Computed values

With r2SCAN+rVV10, we obtain for polar o-Hf0.5Zr0.5O2 with 12.5% of the cations replaced by Sc and 3.12% of the O sites left vacant as compensation (εxx = εyy = -2% referred to the polar phase's (111) plane, this phase's own lowest-energy orientation, one SQS realization, Hf14Zr14Sc4O62) (remark: the best-oriented polar phase is strongly distorted) an effective coordination number around Sc of 6.3, a mean bond length at Sc sites of 2.130 Å, an effective coordination number around Hf of 6.6, a mean bond length at Hf sites of 2.114 Å, an effective coordination number around Zr of 6.6 and a mean bond length at Zr sites of 2.137 Å.
With r2SCAN+rVV10, we obtain for perovskite-phase GdScO3 (epitaxial (110) film, 0% in-plane biaxial strain, P-1 symmetry) (remark: not checked against measurements) an effective number of nearest neighbors around Sc of 6, a largest Sc displacement magnitude u_max from ideal positions of 0.00 Å and a largest O displacement magnitude u_max from ideal positions of 0.74 Å.